rev-vdW-DF2 predicts that solid Cu(C8H23Si3)(C11H20N2) (C8H23Si3 has SMILES CC[Si-]([Si](C)(C)C)[Si](C)(C)C, C11H20N2 has SMILES CC(C)(C)n1[c-][n+](C(C)(C)C)cc1) (molecular crystal, space group P-1, 2 formula units per primitive cell) (remark: this method missed its lab check on differences between like compounds; probably too high, as the crystal has no thermal expansion or disorder) has an entropy of sublimation at 298 K and 1 bar of 274 J/(mol K).